First-principles data

According to r²SCAN+rVV10, Cd3SbI3 (Pm) has a ρ of 5.01 g cm⁻³, a decomposition energy ΔEd (compound minus competing phases) of 35 meV/atom and a cohesive energy (E_coh) of 2.04 eV/atom.
According to r²SCAN, Ni2Ac (P6/mmm) has a ρ of 9.25 g cm⁻³, a decomposition energy ΔEd (compound minus competing phases) of -18 meV/atom, a cohesive energy (E_coh) of 4.49 eV/atom and a DOS at EF of 0.37 per eV per atom.
According to r²SCAN+rVV10, AgAl2PSe2 (I-4m2) has a ρ of 4.23 g cm⁻³, a decomposition energy ΔEd (compound minus competing phases) of 23 meV/atom and a cohesive energy (E_coh) of 3.96 eV/atom.
At the r²SCAN level, Li2LaO3H (P2_1/m) shows a ρ of 3.99 g cm⁻³, a decomposition energy ΔEd (compound minus competing phases) of 41 meV/atom and a cohesive energy (E_coh) of 4.97 eV/atom.
At the r²SCAN+rVV10 level, VCs3Se4 (Pnma) shows a ρ of 4.30 g cm⁻³, a decomposition energy ΔEd (compound minus competing phases) of -71 meV/atom and a cohesive energy (E_coh) of 3.59 eV/atom.
At the rev-vdW-DF2 level, ordered GaI0.5Br2Cl1.5 (P2) shows a ρ of 3.27 g cm⁻³ and a decomposition energy ΔEd (compound minus competing phases) of 59 meV/atom.
According to r²SCAN, Nb3TlS6 (P-62m) has a ρ of 4.70 g cm⁻³, a decomposition energy ΔEd (compound minus competing phases) of 6 meV/atom, a cohesive energy (E_coh) of 5.11 eV/atom and a DOS at EF of 0.50 per eV per atom.
According to r²SCAN, ordered Cs0.5Na0.5AcO2 (P6_3/mmc) has a ρ of 6.95 g cm⁻³, a decomposition energy ΔEd (compound minus competing phases) of 39 meV/atom and a cohesive energy (E_coh) of 5.25 eV/atom.
According to r²SCAN+rVV10, Rb2PtI6 (rubidium hexaiodoplatinate) (I4/m) has a ρ of 5.40 g cm⁻³ and a cohesive energy (E_coh) of 2.75 eV/atom.
At the r²SCAN+rVV10 level, AgLu3SiSe7 (P6_3) shows a ρ of 7.51 g cm⁻³, a decomposition energy ΔEd (compound minus competing phases) of 63 meV/atom and a cohesive energy (E_coh) of 4.78 eV/atom.
According to optB86b-vdW, Li4ZnN2 (Immm) has a ρ of 2.20 g cm⁻³.
At the r²SCAN level, ThPaPt2 (P21/m) shows a ρ of 14.59 g cm⁻³, a cohesive energy (E_coh) of 6.98 eV/atom and a DOS at EF of 0.99 per eV per atom.
According to r²SCAN, Y4MgGe3 (P-31m) has a ρ of 5.16 g cm⁻³, a cohesive energy (E_coh) of 4.55 eV/atom and a DOS at EF of 0.169 per eV per atom.
At the r²SCAN level, ZrCu5 (F-43m) shows a ρ of 8.55 g cm⁻³, a cohesive energy (E_coh) of 4.33 eV/atom and a DOS at EF of 0.63 per eV per atom.
According to r²SCAN, As8O11 (P1) has a ρ of 3.91 g cm⁻³ and a decomposition energy ΔEd (compound minus competing phases) of 47 meV/atom.
According to r²SCAN+rVV10, BaSiN2 (Cmce) has a ρ of 5.33 g cm⁻³, a decomposition energy ΔEd (compound minus competing phases) of -134 meV/atom and a cohesive energy (E_coh) of 5.61 eV/atom.
Measurements on Pb6Sb6S17 (moëloite, orthorhombic, P2221) find a density of 5.86 g/cm³ (calculated from X-ray cell). According to r²SCAN, moëloite (Pb6Sb6S17) has a ρ of 5.68 g cm⁻³, a decomposition energy ΔEd (compound minus competing phases) of 10 meV/atom and a cohesive energy (E_coh) of 3.28 eV/atom.
According to r²SCAN, CuCa2N2 (I4/mmm) has a ρ of 3.70 g cm⁻³, a decomposition energy ΔEd (compound minus competing phases) of 29 meV/atom, a cohesive energy (E_coh) of 4.23 eV/atom and a DOS at EF of 0.52 per eV per atom.
According to r²SCAN+rVV10, Ta4SrO11 (P6_322) has a ρ of 7.87 g cm⁻³, a decomposition energy ΔEd (compound minus competing phases) of -11 meV/atom and a cohesive energy (E_coh) of 7.43 eV/atom.
According to r²SCAN, CuLa2 (I4/mmm) has a ρ of 6.34 g cm⁻³, a cohesive energy (E_coh) of 3.98 eV/atom and a DOS at EF of 1.043 per eV per atom.
At the r²SCAN level, CaSc3N4 (Pm-3m) shows a ρ of 3.96 g cm⁻³, a cohesive energy (E_coh) of 5.81 eV/atom and a DOS at EF of 0.333 per eV per atom.
According to r²SCAN, OsLa2N4 (I4/mmm) has a ρ of 9.00 g cm⁻³, a decomposition energy ΔEd (compound minus competing phases) of 24 meV/atom, a cohesive energy (E_coh) of 5.94 eV/atom and a DOS at EF of 0.33 per eV per atom.
At the r²SCAN level, PrPd2H2 (P6/mmm) shows a ρ of 8.61 g cm⁻³, a decomposition energy ΔEd (compound minus competing phases) of 71 meV/atom and a DOS at EF of 0.29 per eV per atom.
At the r²SCAN level, AlPtSi (Pnma) shows a ρ of 9.17 g cm⁻³, a decomposition energy ΔEd (compound minus competing phases) of 213 meV/atom, a cohesive energy (E_coh) of 5.23 eV/atom and a DOS at EF of 0.38 per eV per atom.